polar orthorhombic (Pca21) Hf0.5Zr0.5O2 with Ge on 3.12% of the cation sites and Ti on 3.12% of the cation sites (stress-free, one quasi-random Hf15Zr15GeTiO64 cell) was studied in GGA-PBEsol (remark: not checked against measurements), where its bulk modulus (Voigt–Reuss–Hill average) equals 190 GPa and its shear modulus (Voigt–Reuss–Hill average) equals 99 GPa.
A Cl atom (bonded to Si, and to Zr of the surface) of intact adsorbed SiMe3Cl on hydroxylated monoclinic ZrO2(-111), with 4.5 bridging OH per nm² (coverage 0.75 per nm²) was studied in r²SCAN ΔSCF on r²SCAN+rVV10 geometries (remark: its lab check passed, but had no case like this; at best metastable, as a reacted form is lower), where its binding energy E_b of the chlorine 2p3/2 level with respect to the vacuum level of the surface without adsorbates (calibrated to one measured line) equals 204.79 eV.
Within r²SCAN ΔSCF on HSE06 geometries, a Si atom (bonded to 5 O at 1.65 to 1.81 Å; 1.8 Å from the defect's centre; 3.6 Å into the amorphous SiO2 from the interface) at an O dangling bond (backed by one Si) (charge -1; 4.0 Å into the amorphous SiO2 from the interface) in a stack of SiO2-covered Si(001) (remark: atoms' shifts narrowly missed their lab check; one small model of the interface; the frozen core made Si's shifts 12% too large in test molecules) is found to have a Si 2p core-level shift relative to the same atom in the defect-free structure of -1.07 eV.
A Sn dopant on a Hf site in 1T-hafnium disulfide was studied in HSE, where its q_max (stable charge states) equals 0.00 e and its lowest stable charge state equals -1 e.
CO precursor or reactant on an unpassivated α-MoO3(010) surface (coverage 0.77 per nm², intact) was studied in r²SCAN+rVV10 (remark: electrons probably enter the slab's conduction band, so it's sensitive to the cell and method; at best metastable, as a reacted form is lower in r2SCAN+rVV10; a bond of the surface opens), where its shortest bond length between an C atom of the adsorbate and an O atom of the surface equals 1.19 angstrom and its largest C-O bond length change upon adsorption equals 0.012 angstrom.
Within r²SCAN molecular dynamics, one impact of a neutral 25 eV Ar atom on restructured amorphous Si3N4 with fluorine and NH (incident along the normal, on a line that passes 0.33 Å from H 1.0 Å below the top and 0.78 Å from N 1.8 Å below the top, slab at 0 K) (remark: the total energy wasn't well conserved; one trajectory, not a mean; a learned potential made the glass) is found to have a final KE of the retained atoms (t = 333 fs) of 6.83 eV, an end-of-run PE gain (after 333 fs) of 6.01 eV and a time-integrated power lost through damping to the surrounding solid at the end of the 333 fs trajectory of 11.84 eV.
The (101) surface of HfSi (space group Pnma) (outer planes as cut: Si/Hf/Hf/Hf at depths of 0.0/0.1/1.1/1.5 Å, axes: 6.9 × 3.8 × 5.2 Å) was studied in r²SCAN+rVV10//rev-vdW-DF2 (remark: not checked against measurements), where its E_surf (at mid-range chemical potentials) equals 2.93 J/m2.
A C dopant on an O site in ferroelectric lithium niobate (space group R3c, No. 161) (in the growth that favours it most, with chemical potentials relative to the elements of 0 eV for C and -3.56 eV for O) was studied in r²SCAN with HSE06 band edges (remark: not checked against measurements), where its formation energy at the VBM for charge state -2 equals 10.86 eV.